DFT results

| formula | symmetry | functional | result | expt. |
|---|---|---|---|---|
| Tl₂Hg₃S₄ | No. 15 | r2SCAN+rVV10 | calculated density 8.26 g cm⁻³; E_hull (compound itself excluded from the hull) -10 meV atom⁻¹; cohesive energy E_c 2.45 eV atom⁻¹ | - |
| BaHgS₂ | No. 166 | r2SCAN+rVV10 | calculated density 4.37 g cm⁻³; E_hull (compound itself excluded from the hull) 134 meV atom⁻¹; cohesive energy E_c 3.55 eV atom⁻¹ | BaHgS2 (Pmc21): density 5.92 g/cm³ (measured density) |
| Au₇Cd | No. 187 | r2SCAN | calculated density 17.42 g cm⁻³; E_hull (compound itself excluded from the hull) 2 meV atom⁻¹; cohesive energy E_c 3.20 eV atom⁻¹; D(E_F) 0.30 per eV per atom | - |
| K2MoBr6 | I4/m | r2SCAN+U | calculated density 3.78 g cm⁻³; E_hull (compound itself excluded from the hull) 1 meV atom⁻¹ | - |